Simulation summary

Si at the Σ3 (111)[1-10] symmetric tilt grain boundary in fcc Ir, one solute atom per 0.77 nm² by r2SCAN (remark: not checked against measurements) => free-surface segregation energy from a substitutional site in bulk Ir (negative if bound) (solute left where the cleavage finds it) -0.73 eV
thorium at the coincidence-lattice interface between Ir(111) and the N-terminated (000-1) face of wurtzite-structure AlN, A = 0.77 nm² per solute, coincidence lattice of 4:3 surface meshes, azimuthal rotation 30°, AlN strained by 1% and 1% by r2SCAN (remark: not checked against measurements; an idealized interface, with no sites tried inside the AlN) => free-surface segregation energy from a substitutional site in bulk Ir (negative if bound) (solute on the Ir fracture surface) -6.53 eV
P at the coincidence interface of Ir(111) with β-Si3N4(0001), one solute atom per 1.60 nm², matched at 25:3 surface cells, rotated by 30°, Si3N4 strained by 3.2% and 3.2% by r2SCAN (remark: not checked against measurements; an idealized interface, with no sites tried inside the Si3N4) => free-surface segregation energy from a substitutional site in bulk Ir (negative if bound) (solute on the Ir fracture surface) -3.62 eV
F at the coincidence-site interface joining Ir(111) to TiN(001), A = 1.02 nm² per solute, coincidence lattice of 16:11 surface meshes, azimuthal rotation 4.3°, TiN strained by 3.6% and 0.3% by r2SCAN (remark: not checked against measurements; an idealized interface, with no sites tried inside the TiN) => free-surface segregation energy from a substitutional site in bulk Ir (negative if bound) (solute on the Ir fracture surface) -4.34 eV
Si at the coincidence interface of Ir(111) with Ta-terminated WC-type TaN(0001), one solute atom per 1.02 nm², matched at 16:13 surface cells, rotated by 13.9°, TaN strained by 2.7% and 2.7% by r2SCAN (remark: not checked against measurements; an idealized interface, with no sites tried inside the TaN; the host has moments that may be an artifact; the conductor would break within itself first) => free-surface segregation energy from a substitutional site in bulk Ir (negative if bound) (solute on the TaN fracture surface) -0.50 eV
Th at the coincidence interface of Ir(111) with two sheets of graphene, one solute atom per 0.83 nm², matched at 13:16 surface cells, rotated by 13.9°, graphene strained by -0.5% and -0.5% by r²SCAN+rVV10 (remark: not checked against measurements; an idealized interface, with no sites tried inside the graphene) => free-surface segregation energy from a substitutional site in bulk Ir (negative if bound) (solute on the Ir fracture surface) -4.70 eV
chlorine at the coincidence interface of iridium (111) with silicon-terminated 3C-SiC(111), A = 0.77 nm² per solute, coincidence lattice of 4:3 surface meshes, azimuthal rotation 30°, SiC strained by 1.9% and 1.9% by r2SCAN (remark: not checked against measurements; an idealized interface, with no sites tried inside the SiC; the conductor would break within itself first; includes a transfer of charge that parted faces wouldn't have) => free-surface segregation energy from a substitutional site in bulk Ir (negative if bound) (solute on the SiC fracture surface) -7.83 eV